Computed values

crystal	space group	case	functional	remark	result
amorphous oxide of Ga and Zn in the atomic ratio 5:1	-	Zn atom (bonded to 4 O; 3.71 Å from the defect) at an O vacancy holding one H (charge -1; as H on metal; the missing O was bonded to 3 Ga; nearest metals Ga at 1.9 Å, Ga at 2.0 Å, Ga at 2.5 Å, Ga at 2.9 Å and Zn at 3.0 Å)	r²SCAN	such values missed their lab check; a learned potential made the glass; metals trap two of the electrons; includes a lasting rearrangement of the glass	⁶⁷Zn quadrupole coupling constant (C_Q) 27.3 MHz; EFG tensor asymmetry 0.63
amorphous La2Si2O7	-	reaction Si-O + HF → Si-F + H-O of one molecule with one Si-O bond, at one 1.6 Å bond picked as typical, with the attacked Si bonded to 4 O, and the leaving O to 1 Si and 2 La at angles of 124° and 134° to the bond, in the product	r2SCAN+rVV10	a learned potential made the glass; other bonds change too; the molecule splits at another bond first	separation between the Si under attack and the departing O 3.29 angstrom; distance between the attacked Si and the F of the molecule 1.61 angstrom; F–H distance (F from the molecule, H the transferred atom) 2.13 angstrom; r(leaving O···transferred H) 0.97 angstrom
AlN(0001) with F at three quarters of a monolayer relative to top Al, after HF adsorption of 6.0 per nm²	-	1.00 nm² surface cell	r2SCAN+rVV10	a rebuilt layer, which a real surface needn't reach; from a provisional projection; the polar slab has an unscreened field	mean ICOHP in the starting surface of the nitrogen–aluminum back bonds that remain intact, surface N subsequently bonded to 1 added H -5.64 eV; mean ICOHP of the intact N–Al back bonds after modification, for surface N bonded to 1 added H -5.51 eV
Al(CH3CH(CH2)CH3)(acac) adsorbed on Al/Ru-terminated RuAl(110)	-	acac: acetylacetonate	rev-vdW-DF2	this method missed its lab check	E_f (vs. Al(s), CH4(g), H2O(g), H2(g)) 3.64 eV
reaction Rh(C2H4)2(Cp)* + O* → Rh(cyclo[CCHCHCHCH])(C2H4)2* + OH* on Rh(111)	-	-	harmonic transition-state theory on rev-vdW-DF2	this method missed its lab check on barriers; an adsorbate's ring lies on the surface, and has nearly left its metal	log10 of the reverse reaction rate per site in s⁻¹ at unit coverages and 300 °C -8.8
combined attack of HF and H3O⁺ on a Zr(OH)2F-OZr(OH)3 cluster representing ZrO2 with Zr–O bond rupture in aqueous medium	-	route starting with metal binding of the new group, in 1 M pre-associated etchant with 3 extra explicit solvent waters	ωB97M-V/SMD//B3LYP-D4	this method missed its lab check; the change with temperature is unreliable; the metal has fewer neighbors than in many solids, so may react far more easily than its film; the metal may hold too few waters; ωB97M-V's barriers on metals are below measured ones; forms with a further bridge, which can be much lower, were left out	ΔG‡(80 °C, largest rise from reactants or any earlier minimum) 52.7 kJ/mol; log10 of the Eyring rate constant per bond (s⁻¹) at 80 °C and 1 M preassociated etchant 5.1
amorphous InGaZnO4 quenched at 3 K/ps	-	In atom (neighbours O at 2.07, 2.15, 2.18, 2.19, 2.22 and 2.24 Å; nearest metal Zn at 3.02 Å; 3.31 Å from the defect) at an O vacancy with one H 4.1 Å away (charge 0; as H on metal; the missing O was bonded to 1 In, 1 Ga and 1 Zn; the metals nearest to the vacant site are In at 2.2 Å, Zn at 2.3 Å, In at 2.5 Å, Zn at 2.5 Å and Zn at 3.2 Å)	HSE06 on r2SCAN geometries	not checked against measurements; a learned potential made the glass; the structure isn't a minimum in HSE06; it may ionize in a larger cell; this method's Ga and In couplings were 30 to 70% too small in two measured radicals; the isotropic part lacks core polarization; this form is never the stable one in HSE06	A_iso(¹¹⁵In) 159 MHz; smallest-magnitude principal value of the ¹¹⁵In hyperfine tensor 156 MHz; A_mid(¹¹⁵In) (hyperfine principal value of intermediate magnitude) 156 MHz; principal ¹¹⁵In hyperfine coupling constant of greatest magnitude 164 MHz
rhombohedral AlLaO3	R-3c	Mg-for-Al substitution adjacent to a Hf-for-Al substitution, charge 0, atom: O with 1 Mg at 1.95 Å, 1 Hf at 1.98 Å and 4 La at 2.40 to 3.11 Å, 1.9 Å from the defect	HSE06 ΔSCF on r2SCAN geometries	such values missed their lab check	ΔEB(O 1s) relative to the perfect crystal -0.07 eV
a shorted capacitor of polar (Pca21) Hf0.5Zr0.5O2 (001) between Si-ended CoSi2(001) electrodes	-	8 cation planes thick, ordered alloy, fluorite-type CoSi2 strained to fit the film, abrupt single-domain model, polarization counted from cubic fluorite, with 1/2 N added for each outermost cation at its top interface, polarized toward the top interface, planes counted from the interface that the polarization points away from	r2SCAN+rVV10	not checked against measurements; the electrode is strained by up to 5.1%	mean cation Bader charge q_Bader in cation plane 7 2.66 e; mean cation Bader charge q_Bader in cation plane 8 2.53 e
pristine iridium (111) substrate	-	C atom (bonded to O and Co, and to Ir of the surface; one of 3 alike) of intact adsorbed Co(CO)3(NO), adsorbed at a surface density of 0.98 × 10¹⁴ per cm²	r2SCAN on r2SCAN+rVV10 geometries	at best metastable, as a reacted form is lower	Q_Bader of C (ground state) 0.88 e; final-state Bader charge of C, including the core-hole charge 0.20 e; adsorbate Bader electron gain in the core-hole state (overstates charge transfer) 1.06
bilayer of GaSe-type Ga2SSe (S-Ga-Ga-Se from the bottom) on ZrS2 in AbC BccB stacking	-	sites labeled bottom to top, uppercase for anions and lowercase for cations, strained to the same lattice parameter	optB86b-vdW	not checked against measurements; sensitive to the choice of valence shells	energy relative to AbC AbbA stacking 17.83 meV per unit cell; interlayer gap Δz between the interfacial atomic planes 3.104 angstrom
(V_N + S) near the interface of polar-oriented GaN with overlying SiO2	-	1.3 Å inside GaN from interface 1, SiO2/GaN on the (0001) Ga face	r²SCAN	one site in one model; shallow levels aren't counted; the defect moves or rebonds away from this site	thermodynamically stable charge state for all Fermi levels in the GaN gap 1 e